magnesite (MgCO3) (space group R-3c), interstitial Cl / r²SCAN, against HSE06's band edges / defect acceptor level above the valence band edge 2.83 eV / distance of the deepest charge transition level from the closer band edge 2.83 eV